DFT-HSE06 gives a neutral O vacancy in scheelite-type YAsO4 (I41/a) (O-rich) an E_form of 2.98 eV. r²SCAN+rVV10 predicts that a neutral Te monovacancy in Cu2BeSiTe4 (I-42m, tetragonal) (Te-rich) has an E_form of 2.50 eV. DFT-r2SCAN gives a neutral O monovacancy in PbTcO3 (Imma, orthorhombic) (O-rich) an E_form of 4.25 eV. DFT-r2SCAN predicts that a neutral Mg monovacancy in Mg4Ag3Sn (R-3m, rhombohedral) (Mg-rich) has an E_form of 0.61 eV.